Relaxed structures from a DFT study of the gas-phase oxidative addition Ru(CH2CHCHCH2)(CO)2 + H2O → RuH(CH2CHCHCH2)(OH)(CO)2

They can include metastable forms and fragments. Learned potentials proposed many of the starting structures.

A free molecule (6 C, 8 H, 3 O and 1 Ru atoms, singlet), relaxed in ωB97X-D3(BJ):
18
pbc="F F F"
Ru 0.194 -0.434 -0.528
C -0.73 -0.348 1.703
H -1.71 -0.179 1.249
H -0.639 -1.181 2.405
C 0.317 0.529 1.583
H 1.217 0.366 2.184
C 0.428 1.57 0.558
H 1.395 2.081 0.514
C -0.486 1.808 -0.441
H -1.521 1.457 -0.394
H -0.223 2.515 -1.231
C 0.121 -2.302 -0.759
O 0.032 -3.428 -0.906
C 2.075 -0.419 -0.615
O 3.212 -0.438 -0.744
H 0.26 -0.332 -2.102
O -1.87 -0.614 -0.767
H -2.071 -0.653 -1.707

The reactants' complex (6 C, 8 H, 3 O and 1 Ru atoms, singlet), relaxed in ωB97X-D3(BJ):
18
pbc="F F F"
Ru 0.04 0.499 -0.136
C 0.732 -1.054 -1.363
H -0.084 -1.675 -1.752
H 1.498 -0.852 -2.119
C 1.212 -1.318 -0.014
H 2.273 -1.345 0.251
C 0.226 -1.365 0.993
H 0.539 -1.356 2.042
C -1.152 -1.166 0.626
H -1.861 -1.053 1.454
H -1.565 -1.718 -0.224
C -1.278 1.191 -1.291
O -2.054 1.472 -2.09
C 1.445 1.65 -0.685
O 2.306 2.32 -1.044
O -0.462 1.669 1.802
H -1.402 1.484 1.928
H -0.414 2.617 1.622
